First-principles data

DFT-LDA gives a neutral Pt vacancy (VPt) in rhombohedral Ca2Pt3Zn (#166) (24-atom host supercell, chemical potentials taken from the elemental phases) (remark: doubtful: it includes the strain energy of another functional's geometry) a formation energy of 2.8 eV.
r2SCAN+rVV10 gives monoclinic HfZrTaTe6 (#8) a formation energy of -0.8 eV/atom.
rVV10 gives a neutral Se-on-Pt antisite defect (SePt) (site 3 of 4) in trigonal TiPt4Se8Te2 (#156) (supercell of 45 atoms) a density of electronic states g(E) within roughly 0.4 eV on either side of the Fermi level of 0.423 states/eV per atom, an electron spin polarization in an energy window around E_F of 7.13 %, a M_tot per cell of 0.452 μB and a highest spin moment of any atom of 0.150 μB.
HSEsol+SOC gives hexagonal Cd3Y3Au2Ag (#189) a density of electronic states g(E) within roughly 0.4 eV on either side of the Fermi level of 0.521 states/eV per atom.
DFT (PBEsol) predicts that hexagonal Ti4CrAlC2(11-20) surface (#187) (film thickness 6.0 Å) (remark: doubtful) has a nearest-neighbor distance averaged over all atoms of 2.113 angstrom, a separation of the film's two opposite outermost atomic planes of 4.462 angstrom and a shortest interatomic distance d_min of 1.964 angstrom.
DFT (PBEsol) gives a (100) film of Fe2RhAu (about 8 Å thick ({110} on the underlying tetragonal axes), with Zn for the outermost Au) a magnetic moment per atom of 1.6 μB/atom.
DFT (PBEsol) gives a Ta-on-Nb substitution (TaNb) in tetragonal Nb4NiAs (#124) (site fraction 1/16) a substitution energy E_sub of 0.0 eV.
DFT (PBEsol) gives monoclinic CsRbCd8P4Bi2 (#12) an average bond length from Rb to its 12 closest atoms of 3.705 angstrom and an average bond length from Cs to its 12 closest atoms of 3.725 angstrom.
revTPSS gives a neutral Sn vacancy in RuSn (Pm-3m) (32-atom cell) a M_tot per cell of 0.001 μB and a highest spin moment of any atom of 0.000 μB.
r2SCAN meta-GGA predicts that tetragonal YAgS2(0 0 1) surface (#113) (film thickness 8.2 Å) has an electron affinity (EA) of 3.3 eV.
r2SCAN+SOC gives cubic HfCu2In (#225) a density of electronic states g(E) within roughly 0.2 eV on either side of the Fermi level of 0.306 states/eV per atom and an average Fermi velocity of 7.677 10⁵ m/s.
DFT-LDA gives trigonal Y3AsS2(10-10) surface (#164) (film thickness 6.8 Å) a density of electronic states g(E) within roughly 0.2 eV on either side of the Fermi level of 0.540 states/eV per atom.
r2SCAN+D3(BJ)-ATM gives orthorhombic Au6CuAl2 (#69) a calculated band gap of 0.0 eV.
PET-OMat-S (machine-learned potential) gives Rb2Tl4TaNbSe8 (P-42m) (remark: doubtful: the cell and its end members may not have kept one structure) a formation energy referenced to the I-42m phases of RbTl2NbSe4 and RbTl2TaSe4 of 0.039 meV per atom.
r2SCAN meta-GGA gives monoclinic Y2NiF8 (#12) a formation energy of -3.8 eV/atom.
r2SCAN meta-GGA predicts that the neutral Rb self-interstitial (Rb_i) in orthorhombic Rb2MnSe2 (#72) (supercell of 30 atoms) (remark: not the ground state; doubtful: the moment doesn't fit the electron count, so bands are partly filled on this k-mesh) has a M_tot per cell of 29.11 μB and a highest spin moment of any atom of 4.410 μB.